Calculated properties

Q: What does r2SCAN+rVV10 give for kesterite Ag$_{2}$ZnSiS$_{4}$?
A: The formation energy is -0.60 eV/atom.